First-principles data

| Crystal | Case | Theory | Remark | Relative electronic free energy at an electron concentration of 3×10¹³ cm⁻² (AbA BcB stacking as reference) [meV per unit cell] |
|---|---|---|---|---|
| 0°-aligned heterobilayer with a WSe₂ bottom layer, a MoSe₂ top layer and the stacking sequence AbA CaC | stacking listed bottom to top, anions in uppercase, strained to a common in-plane lattice constant, symmetric dual-gate doping, electronic temperature 300 K, fixed atomic positions | rev-vdW-DF2 with spin-orbit coupling | not checked against measurements | 0.97 |
| bilayer of WSSe (Se-W-S from the bottom) on WSSe (S-W-Se from the bottom) midway between AbA BcB and AbA CaC stacking | stacking listed bottom to top, anions in uppercase, symmetric dual-gate doping, electronic temperature 300 K, fixed atomic positions | r²SCAN+rVV10 | not checked against measurements | 12.45 |